Computed values

[ωB97M-V//ωB97X-D3(BJ)] gas-phase dissociative ionization e⁻ + Sn(NEtMe) → Sn + NEtMe⁺ (rearranged) + 2 e⁻ (remark: not checked against measurements; an atom's spin-orbit lowering may be too small): 0 K thermochemical threshold energy = 7.62 eV
[ωB97M-V//ωB97X-D3(BJ)] gas-phase ion-pair dissociation e⁻ + WHF5 → WHF4⁺ + F⁻ + e⁻ (remark: not checked against measurements): 0 K thermochemical threshold energy = 9.93 eV
[B2GP-PLYP-D3(BJ)//ωB97X-D3(BJ)] the gas-phase dissociative electron attachment e⁻ + Hmmp → CH3OCH2C(CH3)2 + OH⁻, parent molecule: 1-methoxy-2-methyl-2-propanol (remark: not checked against measurements): 0 K thermochemical threshold energy = 2.30 eV
[PBE0-D3(BJ)//ωB97X-D3(BJ)] gas-phase dissociative electron attachment e⁻ + AsH2(SMe) → AsH2⁻ + SMe (remark: not checked against measurements): 0 K thermochemical threshold energy = 1.28 eV
[PBE0-D3(BJ)//ωB97X-D3(BJ)] dissociative (e,2e) reaction of gas-phase RhHCl2 leading to neutral RhHCl and the Cl⁺ ion (remark: not checked against measurements; a ground state's spin is unsure): 0 K thermochemical threshold energy = 16.01 eV
[ωB97M-V//ωB97X-D3(BJ)] dissociative attachment process e + AuCl(PH3) → Cl⁻ + Au(PH3) in the gas phase (remark: not checked against measurements): 0 K thermochemical threshold energy = 0.91 eV
[B2GP-PLYP-D3(BJ)//ωB97X-D3(BJ)] the gas-phase ion-pair formation e⁻ + TaCl2(OMe) → TaCl(OMe)⁺ + Cl⁻ + e⁻ (remark: not checked against measurements): 0 K thermochemical threshold energy = 8.37 eV
[ωB97M-V//ωB97X-D3(BJ)] the gas-phase dissociative electron attachment e⁻ + ZnMe(iPr) → ZnMe⁻ + iPr (remark: not checked against measurements): 0 K thermochemical threshold energy = 1.84 eV
[B2GP-PLYP-D3(BJ)//ωB97X-D3(BJ)] gas-phase dissociative ionization e⁻ + Si(nPr)(OMe)3 → Si(OMe)3 + nPr⁺ (rearranged) + 2 e⁻ (remark: not checked against measurements): 0 K thermochemical threshold energy = 11.11 eV
[PBE0-D3(BJ)//ωB97X-D3(BJ)] gas-phase ion-pair formation e⁻ + ScCl3(SMe2) → ScCl3⁻ + Me2S⁺ + e⁻ (remark: not checked against measurements): 0 K thermochemical threshold energy = 7.96 eV
[B2GP-PLYP-D3(BJ)//ωB97X-D3(BJ)] e + GeHF → F + GeH+ + 2e (dissociative ionization, gas phase) (remark: not checked against measurements): 0 K thermochemical threshold energy = 13.00 eV
[B2GP-PLYP-D3(BJ)//ωB97X-D3(BJ)] gas-phase ion-pair dissociation e⁻ + SiHF2 → SiHF⁺ + F⁻ + e⁻ (remark: not checked against measurements): 0 K thermochemical threshold energy = 11.21 eV
[CCSD(T)//ωB97X-D3(BJ)] gas-phase dissociative electron attachment e⁻ + B(SMe)3 → B(SMe)2⁻ + SMe (remark: not checked against measurements): 0 K thermochemical threshold energy = 3.20 eV
[ωB97M-V//ωB97X-D3(BJ)] the gas-phase dissociative electron attachment e⁻ + MoCp(OH) → MoCp⁻ + OH (remark: not checked against measurements): 0 K thermochemical threshold energy = 4.40 eV
[PBE0-D3(BJ)//ωB97X-D3(BJ)] e + CrF3 → F + CrF2+ + 2e (dissociative ionization, gas phase) (remark: not checked against measurements): 0 K thermochemical threshold energy = 14.31 eV
[CCSD(T)//ωB97X-D3(BJ)] the gas-phase dissociative electron attachment e⁻ + ZnEtCl → ZnCl + C2H5⁻ (remark: not checked against measurements): 0 K thermochemical threshold energy = 3.32 eV